With SevenNet-0 (machine-learned potential), we obtain for BiCuO₃ (R-3c) a bulk modulus of 92 GPa.
With GGA-PBEsol, we obtain for ordered La₄N₂S₁.₅Se₁.₅ (Pm) (-1.5% biaxial strain in the (001) plane) a hole mass (harmonic mean over directions) of 1.004 m_e, an energy relative to the unstrained cell of 3.640 meV/atom and a mean in-plane stress, positive in tension of -1.551 GPa.
Calculations on ordered Sn₀.₅Ge₀.₅Se (R3m) with GGA-PBE yield a computed smallest direct gap of 0.330 eV.
Calculations on ZrGeSiO₆ (P2) (at 10 GPa) with mBJ yield a computed smallest direct gap of 6.872 eV.
Calculations on GaTiLa₂O₆ (P4/mmm) with r2SCAN+D3(BJ)-ATM yield a net moment of 0.08 μB/atom.
With PET-MAD-S 1.6 (machine-learned potential), we obtain for Co₃Ir₃MoTi (P-4m2) (+2% biaxial strain in the (001) plane, other dimensions held) an energy relative to the unstrained cell of 18.19 meV/atom and a mean in-plane stress, positive in tension of 10.79 GPa.
With PBEsol+D3(BJ), we obtain for GeSi₂N₄ (Cc) a mean electron mass of 0.60 m_e.
With PET-OMat-S (machine-learned potential), we obtain for Fe2Co3Pd3 (P4mm) an elastic constant C44 of 104.4 GPa.
Calculations on Mo₃CrO₁₂ (Pm) with rev-vdW-DF2 yield a volume of 12.5 Å³/atom.
Calculations on Zn3SeTe2 (I-4m2) with GGA-PBEsol (remark: doubtful) yield a mean electronic relative permittivity of 8.969 and a long-wavelength refractive index (mean over directions) of 2.995.
With PW91, we obtain for YInN2 (R-3m) a computed smallest direct gap of 1.601 eV.
With GGA-PBE, we obtain for WTiSe₅ (Pmn2₁) (at 2.5 GPa) a lattice constant a of 4.572 Å, a lattice constant b of 5.943 Å, a lattice constant c of 14.85 Å, a density of 5.157 g/cm³, a mean distance to the nearest neighbour of 2.328 Å and a mean distance from the Ti site to its 6 nearest neighbours of 2.684 Å.